When a surface Hf atom (bonded to 6 O, and to N of the adsorbate; 2.9 Å below the adsorbate-free surface's top heavy atom) beside intact adsorbed Mo(NMe2)4 on amorphous HfO2 with 6.7 OH per nm² (coverage 0.84 per nm²) is calculated with PBEsol ΔSCF on r2SCAN+rVV10 geometries (remark: its lab check passed, but had no case like this; one small patch, and a learned potential made the glass; a lower magnetic state wasn't used; its calibration, in a metal, may not carry over; at best metastable, as a reacted form is lower; less sure, as electrons probably drifted into a level that the hole pulls down; less sure for a transition metal in a compound), the binding energy Eb of the hafnium 4f7/2 level with respect to the vacuum level of the surface without adsorbates (calibrated to one measured line) is 20.42 eV.
We ran r2SCAN ΔSCF on r2SCAN+rVV10 geometries on a Hf atom (in C7H12HfNO; bonded to N, O and 5 C, and to 2 O of the surface) of the adsorbed product of the step O-Hf(C5H5)(NMe2)2* + H2O → O-Hf(C5H5)(NMe2)(OH)* + HNMe2 (earlier: HfCp(NMe2)3 binds at O-H and loses NMe2 as HNMe2) on amorphous Ta2O5 with 4.7 OH per nm² (coverage 0.79 per nm²) (remark: its lab check passed, but had no case like this; one small patch, and a learned potential made the glass; the surface is metastable, as it has a lower form; its calibration, in a metal, may not carry over; the product may have lower forms; less sure for a transition metal in a compound) and found that its binding energy Eb of the hafnium 4f7/2 level with respect to the vacuum level of the surface without adsorbates (calibrated to one measured line) is 21.10 eV.
When a Hf atom (bonded to 4 F, and to 2 O of the surface) of intact adsorbed HfF4 on amorphous SiO2 with 2.1 OSiMe3 and 2.1 OH per nm² (coverage 0.69 per nm²) is calculated with r2SCAN ΔSCF on r2SCAN+rVV10 geometries (remark: its lab check passed, but had no case like this; one small patch, and a learned potential made the glass; the surface is metastable, as it has a lower form; its calibration, in a metal, may not carry over; less sure for a transition metal in a compound), the binding energy Eb of the hafnium 4f7/2 level with respect to the vacuum level of the surface without adsorbates (calibrated to one measured line) is 22.53 eV.